Computed values

* trigonal InSbSe₃ (P3m1, #156), atomically thin sheet, 3-layer slab: N12-SX (remark: doubtful) E_vac − E_VBM 4.54 eV
* tetragonal Pb₂CsF₅(100) surface (I4/mmm, #139), t_film = 4.7 Å: r²SCAN (remark: doubtful: the cells may differ in a second way, such as a distortion that only some of them made, so their differences needn't come from the stated change) E_vac − E_VBM 6.19 eV
* In3AlAs2Sb2 (P3m1), (11-20) surface, 8.8 Å film: r²SCAN E_vac − E_VBM 5.11 eV
* MgSnN2 (Pna21), (100) surface, 11.8 Å film: MS1 E_vac − E_VBM 4.75 eV
* C₃NH₅Br, atomically thin sheet: sX-LDA E_vac − E_VBM 7.54 eV
* rhombohedral AlBN₂(112̄0) surface (R3m, #160), t_film = 7.1 Å: sX-LDA E_vac − E_VBM 5.67 eV
* trigonal Mg₂SrF₆(112̄0) surface (P3̄1m, #162), t_film = 10.5 Å: HSE E_vac − E_VBM 9.91 eV
* monoclinic LaSbO₄(001) surface (C2/c, #15), t_film = 10.2 Å: optB88-vdW E_vac − E_VBM 5.72 eV
* trigonal YHBrI (P3̄m1, #164), atomically thin sheet, 3-layer slab: r2SCAN+rVV10 (remark: doubtful) E_vac − E_VBM 6.29 eV
* BeP2 (P21/c), (001) surface, 10.3 Å film: GGA-PBEsol E_vac − E_VBM 5.27 eV
* rhombohedral ZnSiO₃(112̄0) surface (R3m, #160), t_film = 9.4 Å: optPBE-vdW E_vac − E_VBM 7.07 eV
* Ba4Bi2O (I4mm), (100) surface, 10.4 Å film: HSE E_vac − E_VBM 2.44 eV
* tetragonal Cu₂CaGeSe₄(100) surface (I4̄2m, #121), t_film = 6.1 Å: LDA E_vac − E_VBM 4.81 eV
* FeLiCs₂Cl₆, slab model of the (110) surface, thickness of about 14 Å, with substitution of the outermost Cl by F: GGA-PBEsol E_vac − E_VBM 5.99 eV
* rhombohedral AlAgSe₂(112̄0) surface (R3̄m, #166), t_film = 7.4 Å: GGA-PBEsol E_vac − E_VBM 5.98 eV
* orthorhombic Al₃B₂As₅(100) surface (Imm2, #44), t_film = 3.7 Å: r²SCAN E_vac − E_VBM 5.69 eV
* rhombohedral Pb₂O₃(112̄0) surface (R3̄, #148), t_film = 11.5 Å: HSE E_vac − E_VBM 6.49 eV
* Ga₂TeSe, v_Se[0] defect in a sheet, periodic cell with 32 atoms: GGA-PBEsol E_vac − E_VBM 5.33 eV
* trigonal Ga₂Mg₂S₂Se₃ (P3̄m1, #164), atomically thin sheet, 1-layer: r2SCAN+D3(BJ) E_vac − E_VBM 5.13 eV
* monoclinic AgLa₂P₂O(110) surface (C2/m, #12), t_film = 8.0 Å: HISS+SOC E_vac − E_VBM 3.57 eV
* orthorhombic Pt₃Ti₃Ge₂Si(100) surface (Imm2, #44), t_film = 4.2 Å: WC E_vac − E_VBM 3.99 eV
* In2GaP2Sb (I-4m2), (100) surface, 8.4 Å film: SCAN+rVV10 E_vac − E_VBM 4.66 eV
* orthorhombic Cd₅S₂Te₃(100) surface (Imm2, #44), t_film = 4.4 Å: GAM E_vac − E_VBM 5.58 eV
* tetragonal NaBGeO₄(100) surface (I4̄, #82), t_film = 4.8 Å: HSE E_vac − E_VBM 6.90 eV
* CuKO₂, slab model of the (100) surface, thickness of about 9 Å, with substitution of the outermost K by Na: r²SCAN E_vac − E_VBM 4.76 eV
* InCdSbSe, slab model of the (112̄0) surface, ca. 9 Å thick, in the ordered crystal's own setting, outermost Sb sites occupied by P: r²SCAN E_vac − E_VBM 5.53 eV
* tetragonal CdF₂(110) surface (P4₂/mnm, #136), t_film = 7.2 Å: r²SCAN E_vac − E_VBM 8.56 eV [measured: CdF2 (Fm-3m): ionisation energy = 11.7 eV (photoemission threshold, UPS)]
* Sb2AsS2 (C2/m), sheet, 2 layers: HSE06+D3 E_vac − E_VBM 4.73 eV
* monoclinic VMg₂I₆ (C2/m, #12), atomically thin sheet, 1-layer: LDA E_vac − E_VBM 4.54 eV
* Pb5SSe2Te2 (I4mm), (110) surface, 8.8 Å film: GGA-PBEsol E_vac − E_VBM 4.64 eV
* rhombohedral BiInTe₂(112̄0) surface (R3m, #160), t_film = 13.1 Å: r2SCAN+SOC E_vac − E_VBM 4.56 eV
* α-RuP₄(010) surface (P2₁/c, #14), t_film = 4.7 Å: HSE E_vac − E_VBM 5.77 eV